Calculated properties

HISS+SOC predicts that cubic BNbO4(110) in F-43m, No. 216 (13.4 Å thick film) has an electron affinity (EA) of 4.38 eV.

rVV10 predicts that a two-dimensional crystal of monoclinic HfS2Se4Sn2 in C2/m, No. 12 (2 ML) has an electron affinity (EA) of 5.82 eV.

rVV10 predicts that a two-dimensional crystal of monoclinic ordered PtS0.5Se1.5 in Cm, No. 8 (2 ML) (remark: doubtful) has an electron affinity (EA) of 5.13 eV.

HSE06+D3(BJ) gives a two-dimensional crystal of orthorhombic CuGeO3 (1 ML) (remark: not the ground state) an electron affinity (EA) of 4.67 eV.

LDA predicts that a two-dimensional crystal of monoclinic Nb2PtS10Sn2 in Cm, No. 8 (1 ML) has an electron affinity (EA) of 5.94 eV.

TPSS predicts that cubic MgS2(110) in Pa-3, No. 205 (8.6 Å thick film) has an electron affinity (EA) of 3.19 eV.

HISS+SOC gives a sheet of Hf2S3Te in C2/m (3 layers) (remark: doubtful: this k-mesh is coarse for a metal) an electron affinity (EA) of 4.91 eV.

revTPSS predicts that theta-Al2O3(100) (11.5 Å thick film) has an electron affinity (EA) of 2.25 eV. Experimentally, Al2O3 (phase not stated) has an electron affinity of 1.35 eV.

PBEsol predicts that tetragonal ClIPb(100) in P4/nmm, No. 129 (7.1 Å thick film) has an electron affinity (EA) of 4.13 eV.

HSE06@PBE predicts that a two-dimensional crystal of orthorhombic PbSnTe2 in Amm2, No. 38 (3 ML) (remark: doubtful) has an electron affinity (EA) of 3.17 eV.

r2SCAN gives a (11-20)-oriented film of BiSbSnZn (ca. 9 Å thick, in the ordered crystal's own setting, outermost Bi sites occupied by P) an electron affinity (EA) of 4.48 eV.

HSE06 predicts that a two-dimensional crystal of trigonal MoPtS6Sn in P312, No. 149 (3 ML) has an electron affinity (EA) of 5.63 eV.